Relaxed structures from a DFT study of cleavage through a sheet of Mn on Ru sites in the (0001) plane of Ru (P63/mmc); 3.95 Mn per nm² or 1 per 4 primitive cells of the plane, neutral cell, cut between atomic planes 2.13 Å apart

They can include metastable forms, forms that only their symmetry keeps from distorting, and reference structures, such as a clean host or a free molecule. Many lattices were held, and may come from another functional. Learned potentials proposed many of the starting structures, and made any amorphous part.

A slab (1 Mn and 31 Ru atoms, net moment 2.5 μB), relaxed in r2SCAN with the first 8 atoms held:
32
Lattice="5.4084 0 0 2.7042 4.6838 0 0 0 27.4" pbc="T T F"
Ru 1.353 0.78 12.641
Ru 4.057 0.78 12.641
Ru 2.705 3.122 12.641
Ru 5.409 3.122 12.641
Ru 2.705 1.561 14.771
Ru 5.409 1.561 14.771
Ru 4.057 3.903 14.771
Ru 6.762 3.903 14.771
Ru 2.703 1.563 6.338
Ru 5.412 1.563 6.338
Ru 4.057 3.903 6.343
Ru 6.762 3.9 6.338
Ru 1.353 0.78 8.379
Ru 4.057 0.78 8.388
Ru 2.706 3.123 8.379
Ru 5.409 3.123 8.379
Ru 2.705 1.561 10.517
Ru 5.409 1.561 10.517
Ru 4.057 3.903 10.519
Ru 6.762 3.903 10.517
Ru 1.353 0.772 16.883
Ru 4.057 0.78 16.899
Ru 2.712 3.127 16.883
Ru 5.402 3.127 16.883
Ru 2.717 1.554 19.009
Ru 5.398 1.554 19.009
Ru 4.057 3.903 19.028
Ru 6.762 3.916 19.009
Ru 1.353 0.793 21.071
Ru 2.695 3.116 21.071
Ru 5.42 3.116 21.071
Mn 4.057 0.78 21.24

A periodic cell of the crystal with a sheet of the guest (MnRu31, net moment 1.4 μB), relaxed in r2SCAN:
{"group": "P-6m2", "cell": {"a": 5.408, "c": 16.992}, "sites": [["Mn", "1c", "1/3", "2/3", 0], ["Ru", "1d", "1/3", "2/3", 0.5], ["Ru", "2g", 0, 0, 0.1248], ["Ru", "2g", 0, 0, 0.3748], ["Ru", "2h", "1/3", "2/3", 0.2498], ["Ru", "3j", 0.332, 0.166, 0], ["Ru", "3k", 0.3332, 0.1666, 0.5], ["Ru", "6n", 0.0007, 0.5003, 0.1258], ["Ru", "6n", 0.3328, 0.1664, 0.2503], ["Ru", "6n", 0.5, 0.0001, 0.3751]]}
